Calculations on the Cu_Mo + C_i defect complex in Mo (space group #229) (108-site supercell, pair separation 3.52 Å, 2 common host neighbors, C coordinated by 6 Mo) with PBEsol on rescaled r²SCAN geometries (remark: not checked against measurements; the interaction reaches far, so further shells and periodic images may matter) yield a binding energy (positive if they attract) of 0.184 eV.

Calculations on the Mn-F pair (Mn on Al's site and F off-centre on a vacant Al site) in Al (space group Fm-3m) (108-site supercell, 3.51 Å apart, on lattice sites 4.88 Å apart, sharing 2 host neighbours, F beside 3 Al) with PBEsol on rescaled r²SCAN geometries (remark: the same calculation in r2SCAN missed its lab check on indium's pairs in Cu and Ag; may include binding to the vacancy beside F; may not be converged with the k-mesh) yield a binding energy (positive if they attract) of 0.058 eV.

With rev-vdW-DF2 on r²SCAN+rVV10 geometries, we obtain for one O atom on free-standing monolayer h-BN with a single B vacancy whose 3 rim atoms are replaced by O (remark: barely checked against measurements) a binding energy (at its deepest site, against the free atom, positive if bound) of 2.09 eV, an energy relative to ½ O2 (at its deepest site) of 0.98 eV and an energy relative to an adatom on the pristine sheet (at its deepest site) of -0.15 eV.

Calculations on isolated Zr atom on defective free-standing ML 1T-ZrS2 (one V_S, upper S sublayer) with HSE06+rVV10 on r²SCAN+rVV10 geometries (remark: the same calculation in r2SCAN+rVV10 missed its lab check) yield a binding energy (at its deepest site, against the free atom, positive if bound) of 6.37 eV, an energy relative to the free atom (at the transition state for passing through) of -3.92 eV, an energy relative to an adatom on the pristine sheet (at its deepest site) of -0.80 eV and an energy relative to an adatom on the pristine sheet (at the transition state for passing through) of 1.65 eV.

With HSE06+rVV10 on r²SCAN+rVV10 geometries, we obtain for one Re atom on free-standing monolayer 1H-MoTe2 with one Mo vacancy (remark: the same calculation in r2SCAN+rVV10 missed its lab check) a binding energy (at its deepest site, against the free atom, positive if bound) of 10.25 eV, an energy relative to the free atom (at the transition state for passing through) of -3.38 eV, an energy relative to an adatom on the pristine sheet (at its deepest site) of -8.99 eV and an energy relative to an adatom on the pristine sheet (at the transition state for passing through) of -2.12 eV.

With HSE06-D3(BJ) on r²SCAN+rVV10 geometries, we obtain for a single F atom on suspended graphene containing a 21.8° pentagon-heptagon tilt grain boundary (remark: barely checked against measurements) a binding energy (at its deepest site, against the free atom, positive if bound) of 1.90 eV, an energy relative to ½ F2 (at its deepest site) of -1.14 eV and an energy relative to an adatom on the pristine sheet (at its deepest site) of -0.66 eV.

With PBEsol on rescaled r²SCAN geometries, we obtain for the substitutional Co-P pair (both on Cu sites) in Cu (space group #225) (supercell of 108 sites, pair distance 4.38 Å, ideal sites 4.37 Å apart, 2 shared host neighbours) (remark: the same calculation in r2SCAN missed its lab check on indium's pairs in Cu and Ag) a binding energy (positive if they attract) of 0.042 eV.

With rev-vdW-DF2 on r²SCAN+rVV10 geometries, we obtain for Au single atom on free-standing 1L 1H-MoS2 with an opposite-face S divacancy at minimum separation, at 6% biaxial tensile strain (remark: the same calculation in r2SCAN+rVV10 missed its lab check) a binding energy (at its deepest site, against the free atom, positive if bound) of 3.60 eV, an energy relative to the free atom (at the transition state for passing through) of -3.36 eV, an energy relative to an adatom on the pristine sheet (at its deepest site) of -2.69 eV and an energy relative to an adatom on the pristine sheet (at the transition state for passing through) of -2.44 eV.

With rev-vdW-DF2 on r²SCAN+rVV10 geometries, we obtain for one Sn atom on free-standing monolayer 1H-WSe2 with two neighbouring empty Se columns (remark: the same calculation in r2SCAN+rVV10 missed its lab check) a binding energy (at its deepest site, against the free atom, positive if bound) of 3.44 eV, an energy relative to the free atom (at the transition state for passing through) of -1.82 eV, an energy relative to an adatom on the pristine sheet (at its deepest site) of -2.47 eV and an energy relative to an adatom on the pristine sheet (at the transition state for passing through) of -0.85 eV.

With HSE06+rVV10 on r²SCAN+rVV10 geometries, we obtain for Nb adatom on free-standing 1H-WSe2 monolayer with a WSe_6 vacancy, one W removed with all six nearest Se (remark: the same calculation in r2SCAN+rVV10 missed its lab check; includes a lasting relaxation of the sheet; the empty opening is metastable) a binding energy (at its deepest site, against the free atom, positive if bound) of 7.86 eV and an energy relative to an adatom on the pristine sheet (at its deepest site) of -6.10 eV.

Calculations on one Se atom on free-standing monolayer 1H-WS2 with two S vacancies, one in each face and as close as they can be with rev-vdW-DF2 on r²SCAN+rVV10 geometries (remark: barely checked against measurements) yield a binding energy (at its deepest site, against the free atom, positive if bound) of 5.09 eV and an energy relative to an adatom on the pristine sheet (at its deepest site) of -3.59 eV.

With r²SCAN, we obtain for the F-O complex (off-center substitutional F at the Ru site, interstitial O) in Ru-Al compound RuAl (space group #221) (CsCl type structure, 108-site supercell, 5.41 Å apart, sharing no host neighbours, F beside 2 Al, O beside 2 Al and 1 Ru) (remark: not checked against measurements; may include binding to the vacancy beside F) a binding energy (positive if they attract) of -0.015 eV.

With rev-vdW-DF2 on r²SCAN+rVV10 geometries, we obtain for one S atom on free-standing monolayer 1H-MoS2 with two S vacancies, one in each face and as close as they can be (remark: barely checked against measurements) a binding energy (at its deepest site, against the free atom, positive if bound) of 5.99 eV and an energy relative to an adatom on the pristine sheet (at its deepest site) of -3.86 eV.

With RPBE on rescaled r²SCAN geometries, we obtain for the O_i–O_i defect pair in W (space group #229) (108-site cell, pair separation 2.19 Å, 2 common host neighbours, 4 W neighbours for each O) (remark: not checked against measurements; the interaction reaches far, so further shells and periodic images may matter) a binding energy (positive if they attract) of 1.029 eV.

With RPBE on rescaled r²SCAN geometries, we obtain for the Si-O complex (substitutional Si and off-center substitutional O on two Ir sites) in Ir (space group #225) (108-site supercell, pair separation 2.97 Å, lattice-site separation 2.72 Å, 1 common host neighbor, O coordinated by 3 Ir) (remark: the same calculation in r2SCAN missed its lab check on indium's pairs in Cu and Ag; may include binding to the vacancy beside O; the interaction reaches far, so further shells and periodic images may matter) a binding energy (positive if they attract) of 0.247 eV.

With r²SCAN+rVV10, we obtain for Sc adatom on porous free-standing graphene lacking one six-atom ring, the 6 dangling-bond edge atoms each capped by one F (remark: this method missed its lab check; a lower state that displaces an atom of the sheet isn't counted) a binding energy (at its deepest site, against the free atom, positive if bound) of 2.23 eV, an energy relative to bulk Sc (at its deepest site) of 1.97 eV and an energy relative to an adatom on the pristine sheet (at its deepest site) of -0.67 eV.

With RPBE on r²SCAN+rVV10 geometries, we obtain for V adatom on a free-standing 1H-WSe2 monolayer with a nearest-neighbour Se divacancy in the top layer (remark: the same calculation in r2SCAN+rVV10 missed its lab check) a binding energy (at its deepest site, against the free atom, positive if bound) of 3.74 eV, an energy relative to the free atom (at the transition state for passing through) of -1.02 eV, an energy relative to an adatom on the pristine sheet (at its deepest site) of -2.58 eV and an energy relative to an adatom on the pristine sheet (at the transition state for passing through) of 0.13 eV.

With RPBE on rev-vdW-DF2 geometries, we obtain for Ca/1H-NbS2 monolayer with one upper-face S monovacancy (one Ca atom, no substrate) (remark: the same calculation in r2SCAN+rVV10 missed its lab check) a binding energy (at its deepest site, against the free atom, positive if bound) of 3.93 eV, an energy relative to the free atom (at the transition state for passing through) of -0.14 eV, an energy relative to an adatom on the pristine sheet (at its deepest site) of 0.61 eV and an energy relative to an adatom on the pristine sheet (at the transition state for passing through) of 4.41 eV.

With r²SCAN, we obtain for the Mn-C pair (Mn on Ru's site and interstitial C) in Ru (space group P63/mmc) (96-site supercell, 3.34 Å apart, sharing 3 host neighbours, C beside 6 Ru) (remark: not checked against measurements; the functionals find different magnetic states) a binding energy (positive if they attract) of 0.114 eV.

With HSE06+rVV10 on r²SCAN+rVV10 geometries, we obtain for Sr single atom + V_S(top) + V_S(bottom), nearest pair, in free-standing 1T-TiS2 monolayer (remark: the same calculation in r2SCAN+rVV10 missed its lab check; includes a lasting relaxation of the sheet; the empty opening is metastable) a binding energy (at its deepest site, against the free atom, positive if bound) of 4.71 eV, an energy relative to the free atom (at the transition state for passing through) of -2.93 eV, an energy relative to an adatom on the pristine sheet (at its deepest site) of -0.29 eV and an energy relative to an adatom on the pristine sheet (at the transition state for passing through) of 1.49 eV.

With PBEsol on rescaled r²SCAN geometries, we obtain for the Cl-O complex (off-center substitutional Cl at the Al site, interstitial O) in Cu-Al compound CuAl2 (space group #140) (structure: θ phase, supercell size: 96 sites) (remark: not checked against measurements; the lone Cl has another site of nearly the same energy; may include binding to the vacancy beside Cl) a binding energy (of the most stable configuration found, positive if they attract) of 0.388 eV.